First-principles data

Li4SbVO6 [C2] by PBE -> highest spin moment of any atom 1.412 μB